{"formula": "NH2NH(ads) on Mo(110) precovered with cyclopentadienyl (Cp) groups at 1.7 per nm²", "case": "cell cross-section 1.75 nm^2", "xc": "RPBE//rev-vdW-DF2", "remark": "the same calculation in rev-vdW-DF2 missed its lab check on clean surfaces; the clean surface's cell may differ in width", "ΔΔE_ads vs. clean surface (positive = weaker binding) [eV]": 0.36}